First-principles data

The Ge_As defect (site 2 of 3) in Al7As5Sb2 in Imm2, no. 44 (10% Ge substitution) was studied in r²SCAN, where its lattice constant a equals 4.060 Å, its lattice constant b equals 28.98 Å, its lattice constant c equals 5.873 Å, its mean distance from the doped site to its 4 nearest neighbours equals 2.460 Å and its change in volume per atom equals 0.184 %.
The Fe_Mn defect in YMnCrSi2 in I-4m2, no. 119 (site fraction 1/5) was studied in HSE, where its largest spin moment on one atom equals 4.026 μB.